Computed values

metathesis reaction SiH2I2 + Al(CH3)3 → SiH2ICH3 + Al(CH3)2I in the gas phase / PW6B95-D3(BJ)//ωB97X-D3(BJ) (remark: not checked against measurements) / enthalpy barrier at 298 K with respect to the free reactants on the singlet potential energy surface 54.9 kJ mol⁻¹
InGaZnO4 (amorphous, low density, 4.75 g/cm³), H atom (neighbours Zn at 1.77 Å (which has 3 O), In at 1.91 Å (4 O); nearest O at 2.80 and 2.83 Å) at an O vacancy holding one H (charge -1; as H on metal; the missing O was bonded to 1 In and 3 Zn; nearest metals Zn at 1.7 Å, In at 2.0 Å, Zn at 2.3 Å, Zn at 3.1 Å and Zn at 3.2 Å) / HSE06 on r2SCAN geometries (remark: such values missed their lab check, which had only other elements; a learned potential made the glass; it may ionize in a larger cell; metals trap two of the electrons, and in HSE06 such forms are almost never as stable as charge +1) / nuclear quadrupole coupling constant C_Q of ²H 0.047 MHz / η (EFG) 0.53
OH-terminated α-cristobalite SiO2(101) (4.9 single silanols/nm²), etch step (*CH2)(*O)2SiF + H2O(g) → (*O)2SiF(OH) + *CH3 (H2O breaking the Si-C back bond; CH2 in place of one of the site's O neighbours), 1.63 nm² surface cell / transition-state theory on r2SCAN+rVV10 (remark: this method missed its lab check on barriers) / log10 of the rate per empty site in s⁻¹ for gas-phase reactant at 1 Torr crossing the barrier at 25 °C -27.9 / log10 of the rate per empty site in s⁻¹ for gas-phase reactant at 1 Torr crossing the barrier at 250 °C -15.2 / log10 of the rate per empty site in s⁻¹ for gas-phase reactant at 1 Torr crossing the barrier at 600 °C -8.2 / common logarithm of the elementary-step rate constant in s⁻¹ at 25 °C, referenced to the adsorbed state -26.3 / common logarithm of the elementary-step rate constant in s⁻¹ at 250 °C, referenced to the adsorbed state -9.8 / common logarithm of the elementary-step rate constant in s⁻¹ at 600 °C, referenced to the adsorbed state -1.0
clean (001) surface of silicon with 2×1 periodicity, reaction Ga(C2H5)3(g) → Ga(C2H5)2* + C2H5* (dissociative adsorption; the two halves go to facing atoms of two dimer rows) at whichever two nearby dimer atoms give the lowest path (bare Si and bare Si), 2.36 nm² surface cell / r2SCAN+rVV10 (remark: a state with two lone dangling bonds may have a lower, spin-polarized form) / Ga-Si internuclear distance across the new bond in the optimized product structure 2.43 Å / C-Si internuclear distance across the new bond in the optimized product structure 1.90 Å
gaseous Hf(NHMe)4⁺, doublet, cation of: tetrakis(methylamido)hafnium / ωB97X-D3(BJ) / shortest center-to-ligand Hf-N distance 2.003 Å / longest center-to-ligand Hf–N distance 2.251 Å / smallest N–Hf–N bond angle 99 deg / maximum N-Hf-N angle 117 deg
4H-SiC, (P(C) + F(C)) complex, 4H polytype, charge +2, on the C site with 4 Si at 1.89 Å, atom: Si with 2 C at 1.85 to 1.86 Å, 1 P at 2.22 Å and 1 Si at 2.58 Å, 2.2 Å from the defect / r²SCAN / ground-state Bader charge of Si 1.86 e / Si Bader charge variation ΔQ with respect to the perfect lattice -0.87 e
single gas-phase pair of neutral Sb and La atoms, different orbitals for different spins, lowest state found / scalar-relativistic CCSD(T) (remark: unlike r2SCAN's) / number of unpaired electrons (nα − nβ) at r = 0.6 Å 4
non-crystalline Ga-Zn oxide of metal composition Ga:Zn = 5:1, O atom (bonded to 2 Ga and 1 Zn; 2.63 Å from the defect) at interstitial H (charge -1; as a hydroxyl; nearest metals Ga at 2.4 Å, Ga at 2.6 Å, Ga at 2.6 Å, Ga at 2.8 Å and Zn at 2.8 Å) / LAK on r2SCAN geometries (remark: such values missed their lab check; a learned potential made the glass; it may ionize in a larger cell; metals trap two of the electrons, and in HSE06 such forms are almost never as stable as charge +1; includes a lasting rearrangement of the glass) / C_Q (e²qQ/h) of ¹⁷O 4.97 MHz